Calculated properties

## the gas-phase dissociation TiCl3(O2CH) → TiCl3 + O2CH
CCSD(T)//ωB97X-D3(BJ) results
remark: not checked against measurements; some of this molecule's thresholds have a large triples correction
bond cleavage energy at 0 K: 4.32 eV

## α-Al2O3 (R-3c), Ge on Al's site next to Zr on Al's site, charge -1, spin 1/2, about C3 symmetry, nucleus: O with 4 Al at 1.81 to 2.02 Å, 4.2 Å from the atom with the most spin, mean of 3 alike
HSE06 hybrid DFT results
isotropic ¹⁷O HFCC: -3.82 MHz
uniaxial hyperfine constant b of the oxygen-17 nucleus (A∥ = a + 2b): -0.46 MHz
local spin population from Voronoi analysis: 0.003 electrons
atomic p spin population ρ_p (PAW sphere): 0.002 electrons

## gas-phase oxidative addition Ru(tmm)(CO)2 + H2S → RuH(tmm)(SH)(CO)2, tmm: trimethylenemethane
ωB97M-V//ωB97X-D3(BJ) results
κ_Eckart at 100 °C for the highest TS on the triplet path: 1.3
κ_Eckart at 200 °C for the highest TS on the triplet path: 1.2
κ_Eckart at 300 °C for the highest TS on the triplet path: 1.1
κ_Eckart at 400 °C for the highest TS on the triplet path: 1.1

## vacancy-compensated Mg-doped Pca2₁ HfO₂, Mg on 6.25% of cation sites and vacancies on 3.12% of O sites, uniform switching with polar-spacer interchange, (111) film, ε_biax = +2%, one quasirandom Hf₃₀Mg₂O₆₂ cell
HSE06 on r²SCAN+rVV10 geometries results
remark: not checked against measurements; may be too low, as this method's own top may lie elsewhere; another path to the same state is lower
barrier height for polarization switching: 55.2 meV per formula unit